{"formula": "AlY3", "sg": "#194", "xc": "PBEsol", "ρ(300 K) [μΩ·cm]": 106}
{"formula": "AgZn3", "sg": "P63/mmc", "xc": "PBEsol", "ρ(300 K) [μΩ·cm]": 5}
{"formula": "Hf2CN", "sg": "#166", "xc": "PBEsol", "ρ(300 K) [μΩ·cm]": 10}